When the (10-10) surface of CsVMo2O8 in P-3m1 (4.9 Å film) is calculated with r2SCAN, the magnetic moment per atom is 0.17 Bohr magnetons per atom.
We ran HSEsol on FeGeOSe in Pca2_1 (remark: not the ground state) and found that its magnetic moment per atom is 1.00 Bohr magnetons per atom.
We ran r2SCAN on the (110) surface plane of GaRhVTi in F-43m (4.3 Å thin film) and found that its magnetic moment per atom is 0.77 Bohr magnetons per atom.
When Zn5Pd6Fe in C2/m is calculated with PBEsol, the magnetic moment per atom is 0.29 Bohr magnetons per atom.
When AgCo2Ir in R-3m is calculated with vdW-DF-cx, the magnetic moment per atom is 0.80 Bohr magnetons per atom.
We ran r2SCAN on the (010) surface of CoPd3Ni3 in Imm2 (8.9 Å film) and found that its magnetic moment per atom is 0.79 Bohr magnetons per atom.
When a (100) film of NiPd2Pt2Fe4 (roughly 11 angstroms thick, using the ordered phase's crystallographic axes, outermost palladium atoms replaced by manganese) is calculated with HSE06, the magnetic moment per atom is 2.11 Bohr magnetons per atom.
We ran N12 on Mn2Pt5NiLa4Si8 in Fmm2 and found that its magnetic moment per atom is 0.26 Bohr magnetons per atom.
We ran PBEsol on the (110) surface plane of RuNaRb2F6 in Fm-3m (6.0 Å thin film) and found that its magnetic moment per atom is 0.10 Bohr magnetons per atom.
When V2MnB4 in Imm2 is calculated with BEEF-vdW, the magnetic moment per atom is 0.29 Bohr magnetons per atom.
We ran r2SCAN+D3(BJ)-ATM on the (010) surface plane of AlVO3 in P2_1/m (12.2 Å thin film) (remark: not the ground state) and found that its magnetic moment per atom is 0.40 Bohr magnetons per atom.
When the (010) surface plane of Pd3Co3Fe in Imm2 (5.3 Å thin film) is calculated with r2SCAN, the magnetic moment per atom is 1.46 Bohr magnetons per atom.